Simulation summary

Formula; Symmetry; Case; Functional; Result; experiment
Mg2Pd3O8; P63mc; +3.38% shear strain between [1-100] and [0001]; DFT (PBEsol); "mean nearest-neighbour distance 1.979 angstrom; shortest bond length from Pd to its first coordination sphere 1.974 angstrom; longest Pd bond length in the first coordination shell 2.035 angstrom"; -
Fe5Ni; Cmmm; -; DFT (PBEsol); net spin moment 1.9 μB per atom; -
ordered In0.8Ga0.2As0.6Sb0.4; Cm; under biaxial strain of +0.8% in the (010) plane; DFT (PBEsol); "longest Sb bond length in the first coordination shell 2.828 angstrom; perpendicular strain ε_⊥ along the (010) normal -0.537 %"; -
Sc4Al3N7; Immm; under biaxial strain of +1.2% in the (001) plane; DFT (PBEsol); "harmonic mean of the directional hole effective masses 0.461 m_e; E_strained − E_unstrained 4.467 meV/atom; average in-plane stress (tensile positive) 6.042 GPa"; -
BaFe2HfO6; R3; -3.6% biaxial strain in the (0001) plane; PBE+U; highest spin moment of any atom 3.980 Bohr magnetons; -
PdPb2; I4/mcm; -; r2SCAN+rVV10; density of states within about 0.2 eV of the Fermi energy 0.470 states/eV per atom; -
Pt; -; -; DFT-LDA; elastic constant C44 83.98 GPa; C44 76.5 GPa (fcc)
SrSi2; P4332; -; DFT (PBE); bulk modulus B 60 GPa; bulk modulus 50.3 GPa (SrSi2 type)